Calculated properties

SevenNet-0 (machine-learned potential) run on TiNbGeSi₃ in C2, monoclinic finished: volume = 15.0 Å³ per atom
PBE run on ordered PbS₀.₇₅Se₀.₂₅ in R3̄m, rhombohedral finished: computed smallest direct gap = 0.476 eV